## Sr₂ZrHfO₆ in P4mm
DFT-PBEsol results
remark: doubtful
hole mass (harmonic mean over directions): 1.348 m_e

## α-Ga₄GeO₈
PBE+D3 results
hole mass (harmonic mean over directions): 3.126 m_e

## KYSn2O6 in P4/mmm
DFT-PBE results
hole mass (harmonic mean over directions): 1.682 m_e

## ScGaAlN₃ in I4mm
PW91 results
hole mass (harmonic mean over directions): 0.329 m_e

## hafnium titanate in P3̄m1
DFT-PBEsol results
hole mass (harmonic mean over directions): 1.385 m_e

## SnSi7C8 in R3m
DFT-r2SCAN results
hole mass (harmonic mean over directions): 0.608 m_e

## PbTi2SnO6 in P4/mmm
DFT-PBE results
hole mass (harmonic mean over directions): 0.346 m_e

## BiTeF in P6₃mc
DFT (LDA) results
hole mass (harmonic mean over directions): 0.438 m_e